Calculations on Hg3CdSe2Te2 [R3m] with Stillinger-Weber (force field) (remark: without LO-TO splitting) yield a highest optical phonon frequency at Γ of 239 cm-1.

Calculations on tetragonal RuNiAgAl2 intermetallic [I4mm, tetragonal] with PBEsol (remark: without LO-TO splitting) yield a highest optical phonon frequency at Γ of 335 cm-1.

Calculations on trigonal IrAg2CuAl4 intermetallic [P3m1, trigonal] (-0.8% uniaxial strain parallel to [11-20]) with PET-MAD-S 1.6 (machine-learned potential) (remark: without LO-TO splitting) yield a highest optical phonon frequency at Γ of 372 cm-1.

Calculations on La6InAgZn4 [I4/mmm] (-1.2% uniaxial strain along [001]) with PBEsol (remark: without LO-TO splitting) yield a highest optical phonon frequency at Γ of 139 cm-1.

With MACE-MPA-0 (machine-learned potential), we obtain for CaSb2HfO6 [R3] (remark: without LO-TO splitting) a highest optical phonon frequency at Γ of 665 cm-1.

With PBEsol, we obtain for BaMg2Zn2 [I4/mmm] (remark: without LO-TO splitting) a highest optical phonon frequency at Γ of 221 cm-1.

Calculations on trigonal scandium copper gallium oxide ScCu2GaO4 [P-3m1, trigonal] with r2SCAN+D3(BJ)-ATM (remark: without LO-TO splitting) yield a highest optical phonon frequency at Γ of 759 cm-1.

With HSE06, we obtain for WC-type ZrS [P-6m2] (remark: without LO-TO splitting) a highest optical phonon frequency at Γ of 334 cm-1.